mTASK predicts that Gd3In5O12 [No. 230] has a maximum spin magnetic moment on a single atom of 6.781 μB.
PET-OMAD-S+D3(BJ) (machine-learned potential) predicts that In2Al5GaTe4S4 [No. 8] ((100) plane strained biaxially by +2.4%) has a ΔE vs. the undeformed cell of 5.704 meV/atom and a direction-averaged in-plane stress σ_ip (positive for tension) of 1.418 GPa.
r2SCAN meta-GGA predicts that NbHf2SiC4 [No. 156] has a calculated density of 7.781 g/cm^3, an average nearest-neighbour interatomic distance of 2.032 angstrom, a lattice parameter along the a axis of 3.392 angstrom, a c-axis lattice parameter of 11.26 angstrom and an average nearest-neighbor distance at the 4-coordinate Hf site of 2.142 angstrom.
r2SCAN meta-GGA gives CrPt9Cu2 [No. 123] (remark: doubtful) a formation energy per atom of -0.20 eV/atom.